First-principles data

DFT (r2SCAN) gives SrIrGe<sub>2</sub> (space group Cmcm) a net magnetic moment μ of 0.00 μB/atom.

DFT (r2SCAN) predicts that Ti<sub>3</sub>MoC<sub>4</sub> (space group P4/mmm) has a net magnetic moment μ of 0.00 μB/atom.

r²SCAN+rVV10 predicts that Ge(NH3)Br2 (space group Cm) has a net magnetic moment μ of 0.00 μB/atom.

DFT (r2SCAN) predicts that TbFe2B2 (space group I4/mmm) (remark: 4f moments left out; the magnetic order is undecided) has a net magnetic moment μ of 0.59 μB/atom.

DFT (PBEsol) gives BaPd<sub>2</sub>P<sub>2</sub> (space group P4/mmm) a net magnetic moment μ of 0.00 μB/atom.

DFT (r2SCAN) gives Zr<sub>2</sub>RuSi<sub>2</sub> (space group C2/m) a net magnetic moment μ of 0.00 μB/atom.

DFT (r2SCAN) gives Rb3Nb(O2)4 (space group I-42m) a net magnetic moment μ of 0.00 μB/atom.

DFT (r2SCAN) gives AgAuGa<sub>2</sub>Te<sub>4</sub> (space group I-4) a net magnetic moment μ of 0.00 μB/atom.

DFT (r2SCAN) predicts that Heusler GdAg<sub>2</sub>In has a net magnetic moment μ of 0.00 μB/atom.

DFT (r2SCAN) gives Li<sub>2</sub>OsO<sub>4</sub> (space group C2/m) a net magnetic moment μ of 0.00 μB/atom.

hybrid DFT (HSE06) gives Rb2LiYF6 (space group Fm-3m) a net magnetic moment μ of 0.00 μB/atom.

DFT (r2SCAN) gives B2 ZrPd (space group Pm-3m) a net magnetic moment μ of 0.00 μB/atom.

hybrid DFT (HSE06) gives Li<sub>3</sub>MgZn<sub>2</sub>Sb<sub>3</sub> (space group Imm2) a net magnetic moment μ of 0.00 μB/atom.

DFT (r2SCAN) predicts that NaZnZr<sub>2</sub>F<sub>11</sub> (space group C2/m) has a net magnetic moment μ of 0.00 μB/atom.

DFT (r2SCAN) predicts that Cr<sub>2</sub>AlB<sub>2</sub> MAB phase has a net magnetic moment μ of 0.00 μB/atom.

r²SCAN+rVV10 predicts that LiNb2S4 (space group R-3m) has a net magnetic moment μ of 0.00 μB/atom.

PBE0 gives rutile germanium oxide a net magnetic moment μ of 0.00 μB/atom.

DFT (PBEsol) predicts that Ca2Pd (space group I4/mmm) has a net magnetic moment μ of 0.00 μB/atom.

r²SCAN+rVV10 gives LiZnBO<sub>3</sub> (space group P-1) a net magnetic moment μ of 0.00 μB/atom.

DFT (r2SCAN) gives LiGaF<sub>4</sub> (space group P2/c) a net magnetic moment μ of 0.00 μB/atom.

DFT (r2SCAN) predicts that KNbS<sub>3</sub> (space group Cmc2<sub>1</sub>) has a net magnetic moment μ of 0.00 μB/atom.

r²SCAN+rVV10 gives BaAgSeF (space group P4/nmm) a net magnetic moment μ of 0.00 μB/atom.

r²SCAN+rVV10 gives Hg2CdSe2I2 (space group P-4m2) a net magnetic moment μ of 0.00 μB/atom.

r²SCAN+rVV10 predicts that Fr<sub>2</sub>SiCl<sub>6</sub> (space group Fm-3m) has a net magnetic moment μ of 0.00 μB/atom.